First-principles data

formula; space group; method; remark; E(α = 1 μm⁻¹) [eV]
orthorhombic Rb5AsS4Br2; Amm2, no. 38; r2SCAN with independent particles and HSE06's gap, where absorption reaches 1 per μm; 0.37 eV above the gap; 3.81